Computed values

When free-standing 2H-MoS$_2$ monolayer with Nb at the Mo site is calculated with rev-vdW-DF2, the most stable charge with Fermi level in mid gap is -1 e.

We ran r2SCAN+rVV10 on free-standing 2H-WSe$_2$ monolayer with an adsorbed Na atom and found that its most stable charge with Fermi level in mid gap is 1 e.

When an adatom of Au on free-standing monolayer WS2 (2H) under 2% biaxial compression is calculated with rev-vdW-DF2, the most stable charge with Fermi level in mid gap is 0.00 e.